Simulation summary

| compound | space group | system | method | result |
|---|---|---|---|---|
| Zn3PCl2F | Pm | - | evGW0 | calculated bandgap 2.99 eV |
| Gd4Bi2O9 | P-3m1 | (0001) surface | DFT (r2SCAN) | IP 7.12 eV |
| LiAlCr$_2$V$_2$O$_8$ | Imm2 | - | r2SCAN+U | modulus of rigidity 81 GPa; Young's modulus 210 GPa |
| Th$_3$MnSi$_5$ | Fdd2 | - | DFT (r2SCAN) | modulus of rigidity 60 GPa; Young's modulus 151 GPa |
| W$_2$Te$_2$SeS | P2$_1$/c | - | r2SCAN+rVV10 | mean atomic volume 22.6 Å³/atom |
| In$_3$P$_3$Se$_4$S$_8$ | C2 | - | HSE06+D3 | enthalpy of formation -0.41 eV per atom |
| TaCo$_2$Zn | Fm$\bar{3}$m | - | DFT (r2SCAN) | modulus of rigidity 107 GPa; Young's modulus 272 GPa |
| CdNi$_4$O$_5$ | P4/nmm | - | r2SCAN+U | modulus of rigidity 81 GPa; Young's modulus 210 GPa |